{"formula": "CdHg2S3", "sg": "#8", "case": "neutral Hg-on-S antisite (Hg_S) (next to 1 Cd and 3 Hg), 30-atom simulation cell", "xc": "BEEF-vdW", "calculated widest gap near the Fermi level [eV]": 0.741}
{"formula": "InGa3Al2N6", "sg": "#21", "case": "substitutional Ge on the Al site (Ge_Al), 1 out of 4", "xc": "PBEsol+D3(BJ)", "calculated widest gap near the Fermi level [eV]": 1.410, "calculated gap between filled and empty levels [eV]": 0.000}